DFT results

Within r²SCAN+rVV10, Cd₂HgSe₂S (Cmc2₁, orthorhombic) is found to have a bulk modulus B of 56 GPa. Within r²SCAN, Ni₂UP₂ (I4/mmm, tetragonal) is found to have a bulk modulus B of 134 GPa. Within r²SCAN, GaNbTi₃Ge₇ (Pmm2, orthorhombic) is found to have a bulk modulus B of 123 GPa. Within GGA-PBEsol, Al₆Ni₉Si₁₀ (Imm2, orthorhombic) is found to have a bulk modulus B of 162 GPa. Within r²SCAN+rVV10, Cr₄Sr₃P₄ (I4/mmm, tetragonal) is found to have a bulk modulus B of 41 GPa. URbN₂F (P4/mmm, tetragonal) was studied in r²SCAN, where its bulk modulus B equals 117 GPa. SnAl₂MgP₄ (I4̄, tetragonal) was studied in r²SCAN, where its bulk modulus B equals 76 GPa. Within r²SCAN, Ho2SiO5 (P21/c) is found to have a bulk modulus B of 154 GPa. Within r²SCAN+U, Ca₈Ni₁₅SiO₃₉H (Pm, monoclinic) is found to have a bulk modulus B of 86 GPa. Within r²SCAN, gadolinium oxyhydride (Pnma, orthorhombic) is found to have a bulk modulus B of 118 GPa. Ti₁₆EuGe₁₅O₄₈ (R3, rhombohedral) was studied in r²SCAN+U+rVV10, where its bulk modulus B equals 54 GPa. Within r²SCAN+rVV10, PbBaTe₂ (R3̄m, rhombohedral) is found to have a bulk modulus B of 38 GPa.